Computed values

1. SrZnBi2 [Pnma]: r2SCAN+rVV10 states at the Fermi level 0.096 per eV per atom